Calculated properties

La2Zn3Cd (P-6m2, hexagonal) by DFT-HSE06 (remark: doubtful: the cell and its end members may not have kept one structure) → energy of mixing from LaCd2 and LaZn2 in the P6/mmm structure 16.51 meV/atom